DFT results

We ran DFT-PBEsol on the band of the O-H stretch of weakly hydrogen-bonded OH bonded to Si (the lower in wavenumber of 2 such; 2 modes per cell) at the reacting site before the step O-H* + SiMe2(NMe2)2 → O-SiMe(NMe2)2* + CH4 on α-cristobalite SiO2(101) with 4.9 single silanols per nm² (1.6 nm² cell) (remark: not checked against measurements) and found that its per-cell infrared absorption intensity for light polarized normal to the surface is 28 km/mol.